DFT results

Ca2SeF2 (I4/mmm); r2SCAN+D3(BJ); static dielectric constant: 13.3
Ge2N2O (Cmc21), +1.6% biaxial strain in the (001) plane, other dimensions held; GGA-PBEsol; static dielectric constant: 7.7
CaBrF (F-43m); LDA; static dielectric constant: 31.2
ScAlTa2O8 (Cmmm); GGA-PBEsol; static dielectric constant: 47.5